DFT results

According to SevenNet-0 (machine-learned potential), a (100)-oriented surface of Ti6CN5 (space group C2/m) (thickness t = 9.0 Å) has an E_surf of 2.66 J/m². At the DFT-PBE level, a (100)-oriented surface of LaSiGeTaO8 (space group I-4m2) (thickness t = 10.4 Å) shows an EA of 4.22 eV. At the DFT-PBEsol level, CuGaW2O8 (space group C2/c) shows a direction-averaged hole mass mh (harmonic mean) of 1.982 m₀. At the PBE0@PBE level, a (100)-oriented surface of Ag3PS4 (space group Pmn21) (thickness t = 15.1 Å) shows an EA of 3.28 eV. According to DFT-PBEsol, a (11-20)-oriented surface of InAl2P2As (space group P3m1) (thickness t = 10.0 Å) has an E_vac − E_VBM of 5.44 eV. According to DFT-PBE, the (010) surface of PdNiGe (space group Amm2) (16.6 Å film) has an E_surf of 1.50 J/m². According to DFT-PBE, a Mg-on-In substitution (Mg(In)) in zinc-blende InAs (space group F-43m) (6.25% Mg substitution) has a calculated gap between the highest occupied and lowest unoccupied levels of 0.000 eV. At the DFT-PBEsol level, a (010)-oriented surface of Sb4SeTe5 (space group C2/m) (thickness t = 6.3 Å) shows an electron work function of 4.83 eV. At the HSE03 level, InAlN2 (space group Pmn21) shows a calculated band gap Eg of 1.99 eV. As measured, Al0.5In0.5N (alloy, wurtzite, P63mc) has an optical gap of 2.56 eV (film, sputtered on sapphire, degenerate n-type 10^20-10^21 cm-3, Burstein-Moss shifted). According to DFT-PBEsol, gadolinium gallium oxide (GdGaO3) (space group C2/m) has a modulus of rigidity (Hill average) of 53.68 GPa, a Young's modulus (Voigt–Reuss–Hill average) of 143.3 GPa, a largest atomic spin magnetic moment of 6.786 Bohr magnetons, an isotropic Poisson ratio (VRH) of 0.334, a polycrystalline longitudinal elastic wave velocity vl of 5.659 km s⁻¹ and a vt (polycrystal) of 2.823 km s⁻¹. At the DFT-PBEsol level, the (11-20) surface of Mg3STe2 (space group P3m1) (8.7 Å film) shows an E_vac − E_VBM of 5.83 eV. At the DFT-PBEsol level, a neutral missing Te atom (V(Te)) in lithium strontium gallium telluride (Li3SrGaTe4) (space group P-43m) (supercell size: 36 atoms, reference: pure elements) (remark: doubtful: it includes the strain energy of another functional's geometry) shows a defect formation enthalpy ΔHf of 1.57 eV.